Computed values

Q: What does LDA give for the (11-20) surface of GaAl4As3Sb2 [R3m] (8.3 Å film)?
A: The ionization energy is 5.10 eV.

Q: What does PBE give for the (110) facet of zincblende InP [F-43m] (6.2 Å thin film)?
A: The ionization energy is 5.22 eV.
In experiments on it, the ionisation energy is 5.69 eV ((110) face, photothreshold).

Task: estimate the vdW-DF-cx result for the (001) facet of HfO2 [Pbca] (5.0 Å thin film).
Answer: ionization energy 7.29 eV

Task: estimate the PBE+D3(BJ) result for the (0001) surface of trigonal Te [P3121] (6.0 Å film).
Answer: ionization energy 5.67 eV
In the lab, Te (P3121) shows an ionisation energy of 4.9 eV (photoemission threshold).